Crystal; Space group; Functional; Result
Rb2CN2; C2/m; r2SCAN+SOC; "spin splitting of the valence band 0.00 meV; spin-splitting parameter α of the valence band 0.00 eV Å; conduction-band spin splitting Δ_c 0.00 meV; CB spin-splitting coefficient α 0.00 eV Å"
Ba2Pt3InSn4; P-4m2; r2SCAN; "C_abs/V of a small sphere in water (400–700 nm) 23 μm²/μm³; C_abs/V of a small sphere in water (700–1350 nm) 6.6 μm²/μm³"